Computed values

amorphous Al2O3 with 7.2 F per nm², reaction F* + SiMe3(NMe2) → NMe2* + SiMe3F (SiMe3(NMe2) = (dimethylamino)trimethylsilane), 1.11 nm² cell
functional: rev-vdW-DF2//r²SCAN+rVV10
remark: r2SCAN+rVV10 missed its lab check on barriers; one patch of a glass that a learned potential made; other bonds change too; the slab has a lower form
activation barrier (from the adsorbed state): 1.80 eV
transition-state energy (relative to the separated reactants): 0.03 eV

Si(100)-(2×1), with one Cl on each dimer atom, reaction SiCl4 → SiCl3* + Cl* (opening one of the surface's Si-Si bonds), 1.18 nm² cell
functional: optB88-vdW//r²SCAN+rVV10
remark: r2SCAN+rVV10 missed its lab check on barriers
activation barrier (from the adsorbed state): 3.57 eV
transition-state energy (relative to the separated reactants): 3.18 eV